DFT results

MACE-MPA-0 (machine-learned potential) predicts that a (001) slab of Pb<sub>2</sub>SO<sub>4</sub>F<sub>2</sub> [C2/c] (slab thickness = 4.1 Å) has a specific surface energy of 0.2 J/m^2. DFT-LDA gives a (11-20) slab of InZnF<sub>6</sub> [R-3] (slab thickness = 13.2 Å) (remark: doubtful: it includes the strain energy of another functional's geometry) a specific surface energy of 0.7 J/m^2. PET-OMat-S (machine-learned potential) gives a (0001) slab of NiMn<sub>3</sub> [P6<sub>3</sub>/mmc] (slab thickness = 3.9 Å) a specific surface energy of 2.4 J/m^2. GGA-PBEsol predicts that a (010) slab of HgK<sub>2</sub>Cl<sub>4</sub> [C2/m] (slab thickness = 10.4 Å) has a specific surface energy of 0.1 J/m^2. BEEF-vdW predicts that the (110) surface of SrMg2Au [Cmcm] (4.1 Å film) (remark: doubtful: it includes the strain energy of another functional's geometry) has a specific surface energy of 0.7 J/m^2. r²SCAN predicts that the (100) surface of MgCdZn3Te5 [Imm2] (6.6 Å film) has a specific surface energy of 0.3 J/m^2. optB88-vdW predicts that a (010) slab of CuMg<sub>2</sub> [Fddd] (slab thickness = 8.9 Å) (remark: doubtful: it includes the strain energy of another functional's geometry) has a specific surface energy of 1.2 J/m^2. r²SCAN gives a (111) slab of Ru<sub>6</sub>Hf<sub>2</sub>C [Fm-3m] (slab thickness = 4.6 Å) a specific surface energy of 2.7 J/m^2. r²SCAN predicts that a (110) slab of In<sub>4</sub>Pd<sub>5</sub>Hf [P4/mmm] (slab thickness = 4.7 Å) has a specific surface energy of 1.0 J/m^2. optB86b-vdW predicts that a (010) slab of Ta<sub>3</sub>Zr<sub>2</sub>Ge<sub>4</sub> [P2<sub>1</sub>/c] (slab thickness = 13.9 Å) (remark: doubtful: it includes the strain energy of another functional's geometry) has a specific surface energy of 2.3 J/m^2. HSE gives a (010) slab of TaLaCa<sub>2</sub>O<sub>6</sub> [C2/m] (slab thickness = 8.8 Å) (remark: doubtful: the cells may differ in a second way, such as a distortion that only some of them made, so their differences needn't come from the stated change) a specific surface energy of 1.3 J/m^2. HSEsol predicts that a (110) slab of NiRuY<sub>2</sub> [Fm-3m] (slab thickness = 7.1 Å) (remark: doubtful: it includes the strain energy of another functional's geometry) has a specific surface energy of 1.6 J/m^2. MACE-MPA-0 (machine-learned potential) predicts that a (010) slab of ReInSr<sub>2</sub>O<sub>6</sub> [P2<sub>1</sub>/c] (slab thickness = 11.5 Å) has a specific surface energy of 1.0 J/m^2. r2SCAN+D3(BJ) gives a (10-10) slab of ordered Cd<sub>0.5</sub>Hg<sub>0.5</sub>S [R-3m] (slab thickness = 5.9 Å) a specific surface energy of 0.5 J/m^2. WC gives a (100) slab of Bi<sub>2</sub>Ca<sub>2</sub>Sr<sub>2</sub>S [I4/mmm] (slab thickness = 7.8 Å) (remark: doubtful: it includes the strain energy of another functional's geometry) a specific surface energy of 0.8 J/m^2. GGA-PBEsol gives a (110) slab of InPtMg [I4mm] (slab thickness = 14.7 Å) a specific surface energy of 0.8 J/m^2. r²SCAN gives the (101) surface of Y5PtAu4 [P4/mmm] (3.5 Å film) a specific surface energy of 1.4 J/m^2. GGA-PBEsol gives a (101) slab of InPu [P4/mmm] (slab thickness = 10.5 Å) a specific surface energy of 1.0 J/m^2. GGA-PBEsol gives a (010) slab of ZnSnGe<sub>2</sub>O<sub>6</sub> [C2/c] (slab thickness = 10.2 Å) a specific surface energy of 0.5 J/m^2. r²SCAN gives a (11-20) slab of wurtzite aluminum arsenide [P6<sub>3</sub>mc] (slab thickness = 6.0 Å) a specific surface energy of 0.8 J/m^2. PET-OMAD-S (machine-learned potential) gives a (11-20) slab of Ga<sub>3</sub>AuSc<sub>2</sub> [P3m1] (slab thickness = 4.3 Å) a specific surface energy of 1.4 J/m^2. DFT-LDA gives a (10-10) slab of Y<sub>3</sub>CBi [P6<sub>3</sub>/mmc] (slab thickness = 11.7 Å) (remark: doubtful: it includes the strain energy of another functional's geometry) a specific surface energy of 0.8 J/m^2. r²SCAN gives a (010) slab of Ga<sub>5</sub>P<sub>2</sub>AsSb<sub>2</sub> [Imm2] (slab thickness = 8.1 Å) a specific surface energy of 0.6 J/m^2. r²SCAN predicts that a (110) slab of half-Heusler lithium zinc arsenide [F-43m] (slab thickness = 8.3 Å) has a specific surface energy of 0.6 J/m^2.